Computed values

| formula | case | theory | remark | result |
|---|---|---|---|---|
| NH3 on amorphous SiO2 with 4.1 Si-CH3 groups/nm² | non-dissociative adsorption, θ = 0.69 nm⁻² | RPA@PBEsol//r²SCAN+rVV10 | not checked against measurements; one small patch, and a learned potential made the glass | adsorption energy (negative if bound) -0.27 eV |
| HCOOH on C(100)-(2×1):H with one H per dimer carbon | non-dissociative adsorption, θ = 0.99 nm⁻² | HSE06-D3//r²SCAN+rVV10 | not checked against measurements | adsorption energy (negative if bound) -0.24 eV |
| AlEt3 adsorbed on a free monolayer of WSe2 | non-dissociative adsorption, θ = 0.66 nm⁻² | ωB97M-V//r²SCAN+rVV10 | not checked against measurements; counts from the monomer, though the vapour can be largely dimers | adsorption energy (negative if bound) -0.90 eV |
| CF2 adsorbed on Si(111), with one H on each top Si atom | coverage 0.87 per nm², intact | rev-vdW-DF2//r²SCAN+rVV10 | not checked against measurements; at best metastable, as a reacted form is lower in r2SCAN+rVV10 | adsorption energy (negative if bound) -0.11 eV |
| N2O adsorbed on amorphous Si3N4 with 4.3 NH2 and 4.3 NH per nm² | coverage 0.86 per nm², intact | rev-vdW-DF2//r²SCAN+rVV10 | not checked against measurements; one small patch, and a learned potential made the glass; the surface is metastable, as it has a lower form | adsorption energy (negative if bound) -0.32 eV |
| RuH2(PF3)4 adsorbed on Ru/Si-terminated CsCl-type RuSi(110) | - | rev-vdW-DF2 | this method missed its lab check | adsorption energy (negative if bound) -0.84 eV; formation energy (against Ru(s), HF(g), PH3(g) and H2(g)) -8.57 eV |
| atomic Cl adsorbed on Cu(100), with half a layer of Cl in fourfold hollows (c(2×2)) | surface coverage 0.99 /nm² | rev-vdW-DF2 | not checked against measurements | adsorption energy (negative if bound) -1.82 eV; adsorption energy (against half a free Cl2 molecule) -0.40 eV |
| CF3 adsorbed on the hydroxylated α-Al2O3 (0001) surface (15.3 bridging OH nm⁻²) | non-dissociative adsorption, θ = 0.73 nm⁻² | HSE06-D3//r²SCAN+rVV10 | not checked against measurements | adsorption energy (negative if bound) -0.25 eV |